Simulation summary

bilayer of a-HfO2 on top of a-InGa3Zn2O8, O atom (bonded to 1 H at 0.97 Å, 1 Ga at 1.95 Å, 1 Hf at 2.25 Å and 1 In at 2.29 Å; bonded to the added H; 2.0 Å into the amorphous InGa3Zn2O8 from the interface) at a Ga vacancy with added 3 H (charge 0; 2.5 Å into the amorphous InGa3Zn2O8 from the interface) in a stack / r2SCAN ΔSCF on HSE06 geometries (remark: atoms' shifts narrowly missed their lab check; one small model of the interface) / O 1s core-level shift relative to the same atom in the defect-free structure 1.15 eV
monoclinic HfO2 (space group P21/c), Y on Hf's site next to Zr on Hf's site, charge -1, atom: O with 1 Zr at 1.99 Å, 1 Hf at 2.08 Å and 1 Y at 2.17 Å, 2.0 Å from the defect / HSE06 ΔSCF on r2SCAN geometries (remark: such values missed their lab check) / oxygen 1s core-electron binding energy minus its value at the same site in the defect-free lattice -0.57 eV / O 1s core-level binding energy shift relative to the average over O sites in the perfect crystal -0.83 eV
amorphous oxide with a metal composition of In:Ga:Zn = 3:1:1, O atom (neighbours Ga at 1.88 Å (which has 3 O), In at 2.07 Å (5 O), In at 2.10 Å (6 O); 2.94 Å from the defect) at an O vacancy (charge 0; the missing O was bonded to 2 In, 1 Ga and 1 Zn; nearest metals Ga at 1.4 Å, In at 2.0 Å, In at 2.2 Å, Zn at 2.6 Å and Ga at 3.2 Å) / LAK ΔSCF on r2SCAN geometries (remark: not checked against measurements; a learned potential made the glass; it may ionize in a larger cell) / O 1s core-level shift (CLS) from the mean O binding energy in the pristine film -0.38 eV
HZO (HfZrO4) (space group Pc), aluminum–gallium complex (Al_Hf–Ga_Hf), polar orthorhombic phase, Hf and Zr in alternate (001) planes, charge -2, atom: O with 1 Al at 1.86 Å and 2 Zr at 2.01 to 2.16 Å, 1.9 Å from the defect / r2SCAN ΔSCF (remark: such values missed their lab check) / oxygen 1s core-electron binding energy minus its value at the same site in the defect-free lattice -1.04 eV / O 1s core-level binding energy shift relative to the average over O sites in the perfect crystal -0.82 eV / initial-state contribution to the O 1s core-level shift relative to the same site in the perfect crystal -1.13 eV / final-state contribution to the O 1s core-level shift relative to the same site in the perfect crystal 0.09 eV
SiO2/relaxed Si0.25Ge0.75(001), O atom (bonded to 2 Si at 1.62 Å with an angle of 124°; 3.3 Å from the defect's centre; 2.2 Å into the amorphous SiO2 from the interface) at a Ge dangling bond (backed by two Si and one Ge) with added F (charge 0; 0.6 Å into the Si0.25Ge0.75 from the interface) in a stack / PBEsol ΔSCF on HSE06 geometries (remark: atoms' shifts narrowly missed their lab check; one small model of the interface; the alloy is an ordered stand-in) / O 1s core-level shift with respect to the mean binding energy in the interior of a-SiO2 without the defect -0.54 eV / O 1s core-level shift in the initial-state approximation, relative to the average for atoms inside the amorphous SiO2 in the absence of the defect -0.34 eV / total minus initial-state O 1s BE shift, both measured from the mean line inside the amorphous SiO2 with the defect absent -0.20 eV
rutile titania (space group P42/mnm), gallium–gallium complex (Ga_Ti–Ga_Ti), charge -2, atom: O with 1 Ti at 1.85 Å and 2 Ga at 1.95 Å, 2.0 Å from the defect / PBEsol ΔSCF on r2SCAN geometries (remark: such values missed their lab check) / binding-energy shift of the O 1s photoemission peak from its position in the defect-free material 0.07 eV
SiO2 on Si(001), O atom (bonded to 2 Si at 1.62 Å with an angle of 128°; 3.6 Å from the defect's centre; 2.8 Å into the amorphous SiO2 from the interface) at a Si dangling bond (backed by three Si, a model of the Pb1 centre) with Al in place of the Si (charge 0; 0.8 Å into the Si from the interface) in a stack / r2SCAN ΔSCF on HSE06 geometries (remark: atoms' shifts narrowly missed their lab check; one small model of the interface) / O 1s core-level shift with respect to the mean binding energy in the interior of a-SiO2 without the defect -0.18 eV
α-cristobalite SiO2(101) surface with 4.9 single silanol groups per nm², O atom (in ClCrO2; bonded to Cr; accepting an H bond from O; one of 2 alike) of the adsorbed product of the step O-H* + CrO2Cl2 → O-CrO2Cl* + HCl, adsorption density 0.61 nm⁻² / HSE06 ΔSCF on r2SCAN+rVV10 geometries (remark: not checked against measurements; the product may have lower forms; less sure, as electrons probably drifted into a level that the hole pulls down) / O 1s BE shift (reference: O attached to Cr in CrO2Cl2 vapor) -0.85 eV
amorphous oxide with a metal composition of In:Ga:Zn = 4:1:1, hydroxyl's O at interstitial H (charge -1; with two electrons trapped on metals) / r2SCAN ΔSCF (remark: a learned potential made the glass; without the cell's charged background, about 0.2 eV higher per unit of positive charge; some sites may ionize in a larger cell; some sites aren't minima in HSE06; most sites include a lasting rearrangement of the glass; most sites are probably less stable than at charge +1) / mean O 1s core-level binding-energy shift over 30 sites (relative to the O mean in the defect-free film) 1.22 eV / O 1s core-level binding energy shift relative to the O average in the defect-free film (minimum over 30 sites) 0.43 eV / ΔBE(O 1s) relative to the O mean in the defect-free film (max of 30 sites) 2.72 eV / average O 1s binding energy shift of the 7 O atoms coordinated by 2 In, with respect to the O average in the defect-free film 0.94 eV / mean O 1s binding-energy shift of the 7 sites coordinated by 2 In and 1 Zn, referenced to the mean for O in the defect-free film 1.20 eV / average O 1s binding energy shift of the 7 O atoms coordinated by 3 In, with respect to the O average in the defect-free film 1.28 eV
GeO2 on (001) germanium, O atom (bonded to 2 Ge at 1.76 Å with an angle of 125°; 4.2 Å from the defect's centre; 5.0 Å into the amorphous GeO2 from the interface) at a Ge dangling bond (backed by three O) (charge -1; 3.4 Å into the amorphous GeO2 from the interface) in a stack / PBEsol ΔSCF on HSE06 geometries (remark: atoms' shifts narrowly missed their lab check; one small model of the interface; without the defect, a final state kept from drawing electrons into an empty level) / O 1s core-level shift relative to the same atom in the defect-free structure -0.41 eV / ΔEB^initial(O 1s) vs. the same atom without the defect -0.38 eV / final-state component of the O 1s CLS vs. the same atom in the defect-free cell -0.03 eV
clean Si0.5Ge0.5(100)-p(2×2) with buckled dimers, O atom (in CO; bonded to C) of reacted Mo(CO)6 (split into C5MoO5 (on Ge and Si) and CO (on Si)), adsorption density 0.82 nm⁻² / HSE06 ΔSCF on r2SCAN+rVV10 geometries (remark: not checked against measurements; one random arrangement of the alloy; other products may be lower; less sure, as electrons probably drifted into a level that the hole pulls down) / core-level O 1s binding-energy shift relative to O bonded to C in gaseous hexacarbonylmolybdenum -1.34 eV
amorphous HfO2 on amorphous In3GaZn2O8, O atom (bonded to 3 Ga at 1.87 to 2.00 Å and 1 Zn at 2.29 Å; 2.5 Å from the defect's centre; 4.9 Å into the amorphous In3GaZn2O8 from the interface) at an O vacancy with added F (charge +1; 2.8 Å into the amorphous In3GaZn2O8 from the interface) in a stack / HSE06 ΔSCF (remark: atoms' shifts narrowly missed their lab check; one small model of the interface) / O 1s core-level shift with respect to the mean binding energy in the interior of a-In3GaZn2O8 without the defect 1.30 eV